Computed values

interstitial H in amorphous InGaZnO4 (cooled at 270 K/ps), 168-atom sample no. 3 / HSE06 (relaxed in HSE06) + transition-state theory with r²SCAN prefactors (remark: a learned potential made the glass; the activation energy is too high, to judge by measurements) / log10 of the frequency factor D0 for diffusion in cm²/s, charge +1, 100–400 °C: -0.9